First-principles data

When Na2TaNbO6 (sodium tantalum niobium oxide) [P4mm] is calculated with vdW-DF2 (remark: doubtful), the m_e* is 0.44 mₑ.
We ran DFT (PBE) on the (001) facet of tetragonal MoSi2 (film 15.7 angstroms in thickness) and found that its work function is 4.48 eV. As measured, MoSi2 (I4/mmm) has a work function of 4.73 eV.
When GeS2-II is calculated with DFT (PBEsol), the unit-cell parameter a is 5.569 Å and the unit-cell edge length c is 9.038 Å. Experimentally, it has a = 5.48, c = 9.14 Å (II).
We ran PBEsol+D3(BJ) on the (110) facet of cubic GaN (film 6.4 angstroms in thickness) (remark: doubtful: it includes the strain energy of another functional's geometry) and found that its surface formation energy is 2.48 J m⁻².
We ran DFT (PBEsol) on the (11-20) facet of Hf4Al2CN [P-3m1] (film 6.4 angstroms in thickness) and found that its work function is 3.37 eV.
When the (10-10) facet of GaAl5N6 (gallium aluminum nitride) [P31m] (film 14.1 angstroms in thickness) is calculated with DFT (PBE), the ionisation energy is 5.84 eV.
We ran DFT (PBE) on In5Sb3 (indium antimonide) [I4/mmm] and found that its cell volume per atom is 27.8 Å^3/atom.
When the (110) facet of Na2PS3 [C2/m] (film 16.7 angstroms in thickness) is calculated with DFT (LDA), the CBM depth below vacuum is 2.13 eV.
When a Pb atom occupying an In lattice site (site 2 of 3) in In3Ga2P3As2 [Cm] (on 1 of 9 sublattice sites) is calculated with DFT (PBEsol) (remark: doubtful: it includes the strain energy of another functional's geometry), the ΔE_sub is 1.35 eV.
We ran DFT (PBE) on a P atom occupying a Se lattice site in a sheet of Sn2PtS4Se2 (on 1 of 6 sublattice sites) and found that its net μ_spin per cell is 1 μB and its maximum atom-resolved spin moment is 0.268 μB.
We ran rSCAN on KNaAg4S3 [Cm] (remark: doubtful: it includes the strain energy of another functional's geometry) and found that its ΔH_mix relative to K2Ag4S3 (C2/m) and Na2Ag4S3 (C2/m) is 10.16 meV/atom.
We ran DFT (r2SCAN) on a neutral Sn vacancy defect in Ti-Sn compound Ti3Sn [Pm-3m] (32-atom simulation cell, Sn-rich chemical potentials) and found that its formation energy is 3.82 eV.